1. ZrSiTe in P4/nmm: LDA+SOC (remark: doubtful) density of states within about 0.2 eV of the Fermi level 0.096 states/eV per atom